DFT results

3C-SiC [F-43m], Fe on C's site | DD-RSH-CAM | nearest-neighbour Fe–C distance, charge state +3: 2.08 Å | off-centre displacement of the Fe atom at charge +3: 1.44 Å | nearest-neighbour Fe–Si distance, charge state +2: 2.19 Å | off-centre displacement of the Fe atom at charge +2: 1.01 Å | nearest-neighbour Fe–Si distance, charge state +1: 2.13 Å | off-centre displacement of the Fe atom at charge +1: 1.09 Å